Calculated properties

crystal & symmetry & method & splitting between the spin-up and spin-down valence band maxima [eV] & direction-averaged effective mass of electrons or holes, whichever is heavier (r2SCAN) [m_0] \\
\hline
Mg$_{2}$In$_{3}$Sb$_{4}$Cl & I$\bar{4}$m2 & a calculation of effective masses (r²SCAN on HSE06's structure, without spin-orbit coupling) & 0.00 & 1.02 \\